Simulation summary

Crystal; Case; Method; Remark; Result
In-Ga-Zn oxide (amorphous, 3:1:1 metal atomic ratio); "O atom (neighbours Ga at 1.84 Å (which has 4 O), Zn at 2.04 Å (5 O), Zn at 2.17 Å (4 O), In at 2.22 Å (4 O); 2.71 Å from the defect) at an O vacancy (charge 0; the missing O was bonded to 2 In and 2 Zn; nearest metals In at 1.6 Å, In at 1.8 Å, Zn at 2.3 Å, Zn at 2.5 Å and Zn at 3.2 Å), broadening of 1 eV, energy axis shifted so the ZnO peak matches experiment"; r²SCAN with half a core hole; "not checked against measurements; a learned potential made the glass; includes a lasting rearrangement of the glass"; "σ_peak (O K-edge absorption, 1st of 3 peaks) 1.12 Mb; X-ray absorption cross-section σ at the 2nd of 3 O K-edge peaks 0.92 Mb; O K-edge absorption cross section at the 3rd of 3 peaks 0.72 Mb"
B atom occupying an Ta site in amorphous Cu50Ta50; unweighted average over sites; RPBE on r²SCAN geometries; "not checked against measurements; a learned potential made the glass; only 2 sites gave a value"; substitution energy relative to bulk B and bulk Ta 0.56 eV
grain boundary diffusion of Mo along the Σ5 (310)[001] symmetric tilt grain boundary in fcc Rh; -; DFT-PBEsol; the same calculation in r2SCAN missed its lab check; "E_m of the Mo interstitial/interstitialcy along [001] 0.43 eV; E_m of the Mo interstitial/interstitialcy along [1-30] 0.58 eV"
In-Ga-Zn oxide (amorphous, 3:2:1 metal atomic ratio); "O atom (bonded to 3 In and 1 Ga; 3.17 Å from the defect) at interstitial H (charge -1; as a hydroxyl; nearest metals In at 2.5 Å, In at 2.6 Å, Ga at 2.6 Å, In at 2.6 Å and In at 2.8 Å)"; HSE06 on r²SCAN geometries; "such values missed their lab check; a learned potential made the glass; it may ionize in a larger cell; metals trap two of the electrons, and in HSE06 such forms are almost never as stable as charge +1; the sign means little, as η is near 1"; ¹⁷O quadrupolar coupling constant C_Q 2.27 MHz